Calculated properties

[rev-vdW-DF2//r2SCAN+rVV10] Cu2O(100) surface bearing 5.6 bridging OH groups per nm², representing the native oxide of copper, reaction butanal → butanal* (bound by its C and its O, with one of the surface's OH pulled off it and onto the C), in-plane cell area 1.43 nm² (remark: not checked against measurements): ΔE, separated reactants → adsorbed products = -0.73 eV
[transition-state theory on rev-vdW-DF2//r2SCAN+rVV10] model SiOCH (amorphous SiO2, methylated, Si-CH3: 2.8/nm², OH: 1.4/nm²) after the step WCl5 + O-H* → O-WCl4* + HCl, H2 adsorbed, lateral cell area 1.45 nm², under 10 Pa of gas (remark: not checked against measurements; one patch of a glass that a learned potential made; the reference surface relaxed to a lower form; the slab may have a lower form): log10 θ_eq of the intact molecule at 250 °C, neglecting reactions = -6.9
[optB88-vdW//r2SCAN+rVV10] Mo(110), with half a layer of O in threefold hollows (2×1), reaction MoCl5 → MoCl4* + Cl* at a full inhibitor layer of butanethiol (bound by BuSH → C4H9S* + ½ H2; 5.0 per nm²), less one molecule per cell,, 1.82 nm² cell (remark: not checked against measurements; an unconfirmed saddle; the adsorbed precursor is ionized, so this holds only at about one per cell; the reference layer relaxed to a lower form): E_a from the adsorbed state = 0.20 eV
[optB88-vdW//r2SCAN+rVV10] bare Rh(111) slab, reaction MoCl5 → MoCl4* + Cl* at a full inhibitor layer of butanethiol (bound by BuSH → C4H9S* + ½ H2; 7.0 per nm²), less one molecule per cell,, in-plane cell area 0.99 nm² (remark: not checked against measurements; includes a rearrangement of the surface; its electronic state is in doubt; r2SCAN+rVV10's magnetism here may be an artefact; the inhibitors move aside, over an unknown barrier; the reference layer relaxed to a lower form): ΔE, separated reactants → adsorbed products = -1.15 eV
[transition-state theory on rev-vdW-DF2//r2SCAN+rVV10] pristine W-terminated WC(0001) surface, reaction HfCl4 → HfCl3* + Cl* at a full inhibitor layer of aniline (bound by aniline → C6H6N* + ½ H2; 3.4 per nm²), lateral cell area 0.88 nm², under 10 Pa of gas (remark: not checked against measurements; the inhibitors move aside, over an unknown barrier; the layer has a lower form; with estimated vibrations): Arrhenius parameter E_a for the rate constant from the adsorbed state at 250 °C = 1.17 eV, log10 k_fwd (k_fwd in s⁻¹, adsorbed reactant) at 250 °C = 1.8, log10 of the rate constant of the reverse reaction in s⁻¹ at 250 °C = -8.0, base-10 logarithm of the reactive sticking coefficient, 250 °C = -9.1
[optB88-vdW//r2SCAN+rVV10] bare Ru(0001), reaction [C4H6O2]H* + RuO4 → [C4H6O2]ORuO2(OH)* at a full inhibitor layer of butanoic acid (bound by nPrCOOH → C4H7O2* + ½ H2; 6.3 per nm²), less one molecule per cell,, 1.57 nm² cell (remark: not checked against measurements; an unconfirmed saddle): transition-state energy referenced to the reactants at infinite separation = 0.58 eV
[r2SCAN+rVV10] amorphous HfO2 with 6.7×10¹⁴ OH/cm², tetrakis(dimethylamido)hafnium adsorbed on a full inhibitor layer of imidazole (bound by imidazole + OH* → C3H3N2* + H2O; 3.3 per nm²), in-plane cell area 1.19 nm² (remark: not checked against measurements; one patch of a glass that a learned potential made): non-dissociative adsorption energy (negative if bound) = -1.43 eV
[transition-state theory on rev-vdW-DF2//r2SCAN+rVV10] bare NiSi(010), in the setting Pnma, whose b is the shortest axis, reaction Hf(NMe2)4 → C8H23HfN4* + H* (by C-H scission; Hf(NMe2)4 = tetrakis(dimethylamido)hafnium) at a full inhibitor layer of butanethiol (bound by BuSH → C4H9S* + H*; 4.4 per nm²), 1.13 nm² cell, gas at 10 Pa (remark: not checked against measurements; a product has no bond to the surface, and might desorb; assumes that the H is carried off; crowded by its periodic images; the slab has a lower form; with estimated vibrations): log10 of the site-normalised net rate (s⁻¹) at 150 °C, parallel reactions not considered = -32.6, log10 of the site-normalised net rate (s⁻¹) at 250 °C, parallel reactions not considered = -28.0, log10 of the site-normalised net rate (s⁻¹) at 350 °C, parallel reactions not considered = -24.8
[optB88-vdW//r2SCAN+rVV10] amorphous-like RuO2 layer on Ru(0001) with 3.8 surface OH per nm² (modelling Ru's native oxide), reaction [C4H9S]* + HfCl4 → Cl* + [C4H9S]HfCl3 at a full inhibitor layer of butanethiol (bound by BuSH + OH* → C4H9S* + H2O; 3.8 per nm²), less one molecule per cell,, in-plane cell area 1.57 nm² (remark: not checked against measurements; from a constrained structure, not a true saddle; its electronic state is in doubt; one patch of a glass that a learned potential made; the reference layer relaxed to a lower form): transition-state energy referenced to the reactants at infinite separation = -1.09 eV, E_a from the adsorbed state = 0.49 eV
[transition-state theory on optB88-vdW//r2SCAN+rVV10 (no better than guessing on published processes)] bare Ru(0001) versus aminated monoclinic HfO2(001), with 3.8 bridging NH2 and 3.8 bridging OH per nm², initial uptake of bis(ethylcyclopentadienyl)ruthenium with no inhibitor, precursor at 10 Pa (remark: r2SCAN+rVV10 missed its lab check on sticking probabilities; first steps on ideal surfaces, not a film's selectivity; the slab has a lower form; this approach missed its lab check on selectivity; uptake on Ru(0001) may be too high; uptake on nitrided HfO2 may be too high): log10 of the uptake rate on Ru(0001) over that on nitrided HfO2 (150 °C) = 18.0, log10 of the uptake rate on Ru(0001) over that on nitrided HfO2 (250 °C) = 15.5, log10 of the uptake rate on Ru(0001) over that on nitrided HfO2 (350 °C) = 13.7
[rev-vdW-DF2//r2SCAN+rVV10] clean TiN (100) facet, Co(CO)3(NO) adsorbed on a full inhibitor layer of butanethiol (bound by BuSH → C4H9S* + ½ H2; 5.6 per nm²), less one molecule per cell,, in-plane cell area 1.78 nm² (remark: not checked against measurements; its electronic state is in doubt; the reference layer relaxed to a lower form): non-dissociative adsorption energy (negative if bound) = -0.31 eV
[transition-state theory on r2SCAN+rVV10] bare Cu(110), reaction MoO2Cl2 → MoO2Cl* + Cl*, 1.08 nm² cell, gas at 10 Pa (remark: this method missed its lab check on sticking probabilities; a structure isn't fully relaxed; an upper limit; no saddle was found): log10 of the site-normalised net rate (s⁻¹) at 150 °C, parallel reactions not considered = 4.3, log10 of the site-normalised net rate (s⁻¹) at 250 °C, parallel reactions not considered = 4.2, log10 of the site-normalised net rate (s⁻¹) at 350 °C, parallel reactions not considered = 4.2, log10 of the site-normalised net rate (s⁻¹) at 450 °C, parallel reactions not considered = 4.1
[optB88-vdW//r2SCAN+rVV10] bare Pt(111) slab, reaction [C2H3O2]* + MoO2Cl2 → Cl* + [C2H3O2]MoO2Cl* at a full inhibitor layer of acetic acid (bound by AcOH → C2H3O2* + ½ H2; 7.2 per nm²), in-plane cell area 1.67 nm² (remark: not checked against measurements; a product has no bond to the surface, and might desorb): ΔE, separated reactants → adsorbed products = -0.59 eV
[transition-state theory on rev-vdW-DF2//r2SCAN+rVV10] β-Si3N4(0001) with 6.0 Si-H and 6.0 NH per nm², tricarbonyl(trimethylenemethane)ruthenium adsorbed, 1.50 nm² cell (remark: not checked against measurements): log10[k_des,mol (s⁻¹)] at 150 °C = 12.7
[transition-state theory on optB88-vdW//r2SCAN+rVV10] bare W(110) slab, reaction [C6H6N]* + MoCp2H2 → H* + [C6H6N]MoH(C5H5)2* (MoCp2H2 = bis(cyclopentadienyl)dihydridomolybdenum) at a full inhibitor layer of aniline (bound by aniline → C6H6N* + ½ H2; 2.7 per nm²), lateral cell area 1.48 nm², under 10 Pa of gas (remark: not checked against measurements; from a constrained structure, not a true saddle; the product can fall back, so it assumes a further step that takes 1 s; the true top may be higher; with estimated vibrations): log10 of the site-normalised net rate (s⁻¹) at 150 °C, parallel reactions not considered = -8.3, log10 of the site-normalised net rate (s⁻¹) at 250 °C, parallel reactions not considered = -8.9, log10 of the site-normalised net rate (s⁻¹) at 350 °C, parallel reactions not considered = -9.7
[transition-state theory on r2SCAN+rVV10] bare tetragonal W2N(001) (β-Mo2N structure type), reaction Hf(NMe2)4 → Hf(NMe2)3* + NMe2* (Hf(NMe2)4 = tetrakis(dimethylamido)hafnium), lateral cell area 1.46 nm², under 10 Pa of gas (remark: this method missed its lab check on sticking probabilities; the saddle may be that of another motion; the slab has a lower form; with estimated vibrations): log10 of the first-order pre-exponential factor for reaction of the adsorbed species in s⁻¹ at 250 °C = 13.4, log10 k_fwd (k_fwd in s⁻¹, adsorbed reactant) at 250 °C = 8.6